First-principles data

## a-HfO2 with an OH site density of 6.7 sites/nm², (cyclopentadienyl)tris(dimethylamido)hafnium adsorbed on a full inhibitor layer of iodoethane (bound by EtI → C2H5* + I*; 1.7 per nm²), less one molecule per cell,, 1.19 nm² of surface per supercell
r²SCAN+rVV10 results
remark: one patch of a glass that a learned potential made
closest approach of the molecule's C to any surface Hf atom: 3.19 Å
Δz of the precursor's Hf from the undisturbed layer's top heavy atom, positive above it: 0.2 Å
sum of the Bader net atomic charges over the adsorbed molecule: 0.00 e